| crystal | space group | case | functional | result | measured |
|---|---|---|---|---|---|
| B4AsPSb2 | R3m, no. 160 | 1 + 1 superlattice | DFT-PBEsol | crystal density 5.366 g/cm³; nearest-neighbor distance averaged over all atoms 2.072 angstrom; unit cell dimension a 3.499 angstrom; lattice constant c 34.38 angstrom; mean interatomic distance between arsenic and its 4 nearest neighbouring atoms 2.108 angstrom; mean interatomic distance between phosphorus and its 4 nearest neighbouring atoms 2.062 angstrom | - |
| TiHfCN | P3m1, no. 156 | 1 + 1 superlattice | DFT (LDA) | crystal density 9.925 g/cm³; nearest-neighbor distance averaged over all atoms 2.172 angstrom; unit cell dimension a 3.052 angstrom; lattice constant c 5.234 angstrom; mean interatomic distance between nitrogen and its 6 nearest neighbouring atoms 2.204 angstrom; mean interatomic distance between carbon and its 6 nearest neighbouring atoms 2.187 angstrom | - |
| Si2CSn | Pmn21 | - | DFT-PBE | crystal density 4.267 g/cm³; nearest-neighbor distance averaged over all atoms 2.086 angstrom; unit cell dimension a 3.723 angstrom; lattice parameter b 7.408 angstrom; lattice constant c 5.275 angstrom; mean interatomic distance between tin and its 3 nearest neighbouring atoms 2.246 angstrom | - |
| dihafnium nitride (Hf2N) | P4_2/mnm, no. 136 | - | DFT-PBE | crystal density 13.20 g/cm³; nearest-neighbor distance averaged over all atoms 2.234 angstrom; unit cell dimension a 5.351 angstrom; lattice constant c 3.260 angstrom; mean interatomic distance between hafnium and its 3 nearest neighbouring atoms 2.244 angstrom | - |
| PtPdGeSi | Pmc2_1, no. 26 | 1 + 1 superlattice | DFT (r2SCAN) | crystal density 10.66 g/cm³; nearest-neighbor distance averaged over all atoms 2.439 angstrom; unit cell dimension a 3.599 angstrom; lattice parameter b 6.126 angstrom; lattice constant c 5.685 angstrom; mean interatomic distance between palladium and its 6 nearest neighbouring atoms 2.554 angstrom | - |
| bcc iron | Im-3m, no. 229 | - | DFT-PBE | crystal density 8.194 g/cm³; nearest-neighbor distance averaged over all atoms 2.450 angstrom; unit cell dimension a 2.829 angstrom; mean interatomic distance between iron and its 8 nearest neighbouring atoms 2.450 angstrom | density 7.87 g/cm³ (α), a = 2.866 Å (α (bcc), 298 K) |
| PbSnTa2S4 | P-6m2, no. 187 | 2 + 2 superlattice | DFT-PBEsol | crystal density 8.143 g/cm³; nearest-neighbor distance averaged over all atoms 2.555 angstrom; unit cell dimension a 3.305 angstrom; lattice constant c 35.19 angstrom; mean interatomic distance between tin and its 2 nearest neighbouring atoms 2.789 angstrom; mean interatomic distance between lead and its 2 nearest neighbouring atoms 2.901 angstrom | - |
| SnGaTi4 | P-6m2, no. 187 | 1 + 1 superlattice | DFT-PBEsol | crystal density 6.301 g/cm³; nearest-neighbor distance averaged over all atoms 2.669 angstrom; unit cell dimension a 4.594 angstrom; lattice constant c 5.478 angstrom; mean interatomic distance between tin and its 11 nearest neighbouring atoms 2.854 angstrom; mean interatomic distance between gallium and its 11 nearest neighbouring atoms 2.845 angstrom | - |
| Zn2HgCdS2Se2 | P3m1, no. 156 | 1 + 1 superlattice | DFT (r2SCAN) | crystal density 5.708 g/cm³; nearest-neighbor distance averaged over all atoms 2.419 angstrom; unit cell dimension a 4.080 angstrom; lattice constant c 13.44 angstrom; mean interatomic distance between mercury and its 4 nearest neighbouring atoms 2.576 angstrom; mean interatomic distance between cadmium and its 4 nearest neighbouring atoms 2.561 angstrom | - |
| MoWSe2S2 | P-6m2, no. 187 | 2 + 2 superlattice | PBE+D3(BJ) | crystal density 7.495 g/cm³; nearest-neighbor distance averaged over all atoms 2.468 angstrom; unit cell dimension a 3.211 angstrom; lattice constant c 12.45 angstrom; mean interatomic distance between sulfur and its 3 nearest neighbouring atoms 2.420 angstrom; mean interatomic distance between selenium and its 3 nearest neighbouring atoms 2.515 angstrom | - |
| Sn2ZnMgSe4 | Pm, no. 6 | 2 + 2 superlattice | DFT-PBEsol | crystal density 5.019 g/cm³; nearest-neighbor distance averaged over all atoms 2.574 angstrom; unit cell dimension a 4.059 angstrom; lattice parameter b 4.214 angstrom; lattice constant c 24.88 angstrom; angle between the a and c axes of the conventional cell 90.88 ° | - |
| AlGaN2 | P3m1 | 2 + 2 superlattice | DFT-PBEsol | crystal density 4.736 g/cm³; nearest-neighbor distance averaged over all atoms 1.912 angstrom; unit cell dimension a 3.148 angstrom; lattice constant c 10.19 angstrom; mean interatomic distance between gallium and its 4 nearest neighbouring atoms 1.939 angstrom; mean interatomic distance between aluminum and its 4 nearest neighbouring atoms 1.906 angstrom | - |
| PtAg | P4/mmm, no. 123 | 1 + 1 superlattice | DFT-PBEsol | crystal density 16.00 g/cm³; nearest-neighbor distance averaged over all atoms 2.748 angstrom; unit cell dimension a 2.748 angstrom; lattice constant c 4.161 angstrom; mean interatomic distance between platinum and its 12 nearest neighbouring atoms 2.814 angstrom; mean interatomic distance between silver and its 12 nearest neighbouring atoms 2.814 angstrom | - |
| ScLiSeS | P-6m2, no. 187 | 3 + 3 superlattice | DFT-PBEsol | crystal density 3.085 g/cm³; nearest-neighbor distance averaged over all atoms 2.516 angstrom; unit cell dimension a 4.434 angstrom; lattice constant c 15.46 angstrom; mean interatomic distance between sulfur and its 5 nearest neighbouring atoms 2.534 angstrom; mean interatomic distance between selenium and its 5 nearest neighbouring atoms 2.599 angstrom | - |
| CdMg2AsP | Pmm2, no. 25 | 3 + 3 superlattice | DFT-PBEsol | crystal density 4.360 g/cm³; nearest-neighbor distance averaged over all atoms 2.640 angstrom; unit cell dimension a 3.821 angstrom; lattice parameter b 3.854 angstrom; lattice constant c 20.71 angstrom; mean interatomic distance between arsenic and its 7 nearest neighbouring atoms 2.744 angstrom | - |
| VTaHf2Li4 | Pmm2, no. 25 | 2 + 2 superlattice | DFT-PBEsol | crystal density 7.228 g/cm³; nearest-neighbor distance averaged over all atoms 2.714 angstrom; unit cell dimension a 2.818 angstrom; lattice parameter b 21.11 angstrom; lattice constant c 4.763 angstrom; mean interatomic distance between tantalum and its 12 nearest neighbouring atoms 2.944 angstrom | - |
| NiPd | P-6m2 | 1 + 1 superlattice | DFT-PBE | crystal density 10.23 g/cm³; nearest-neighbor distance averaged over all atoms 2.630 angstrom; unit cell dimension a 2.703 angstrom; lattice constant c 4.235 angstrom; mean interatomic distance between nickel and its 12 nearest neighbouring atoms 2.667 angstrom; mean interatomic distance between palladium and its 12 nearest neighbouring atoms 2.667 angstrom | - |
| In2AgNaSe4 | I-4, no. 82 | 1 + 1 superlattice | DFT (r2SCAN) | crystal density 4.798 g/cm³; nearest-neighbor distance averaged over all atoms 2.637 angstrom; unit cell dimension a 6.359 angstrom; lattice constant c 11.58 angstrom; mean interatomic distance between silver and its 4 nearest neighbouring atoms 2.689 angstrom; mean interatomic distance between sodium and its 4 nearest neighbouring atoms 2.810 angstrom | - |
| LiBiTe2 | I41/amd | - | DFT (r2SCAN) | crystal density 6.497 g/cm³; nearest-neighbor distance averaged over all atoms 3.101 angstrom; unit cell dimension a 6.202 angstrom; lattice constant c 12.52 angstrom; mean interatomic distance between lithium and its 6 nearest neighbouring atoms 3.111 angstrom | - |
| GeZrO4 | Pc, no. 7 | - | DFT-PBE | crystal density 5.812 g/cm³; nearest-neighbor distance averaged over all atoms 1.893 angstrom; unit cell dimension a 4.908 angstrom; lattice parameter b 4.967 angstrom; lattice constant c 5.374 angstrom; angle between the a and c axes of the conventional cell 96.47 ° | - |
| In2AlGaSb4 | Pm | 2 + 2 superlattice | DFT (r2SCAN) | crystal density 5.251 g/cm³; nearest-neighbor distance averaged over all atoms 2.709 angstrom; unit cell dimension a 9.010 angstrom; lattice parameter b 4.499 angstrom; lattice constant c 12.69 angstrom; angle between the a and c axes of the conventional cell 90.11 ° | - |